| compound | system | method | remark | ¹⁷O QCC (C_Q) [MHz] |
|---|---|---|---|---|
| glassy Ga2O3 | O atom (bonded to 2 Ga; 3.36 Å from the defect) at an O vacancy (charge +2; the missing O was bonded to 3 Ga; nearest metals Ga at 2.3 Å, Ga at 2.3 Å, Ga at 2.5 Å, Ga at 3.1 Å and Ga at 3.1 Å) | LAK on r²SCAN geometries | such values missed their lab check; a learned potential made the glass | 5.60 |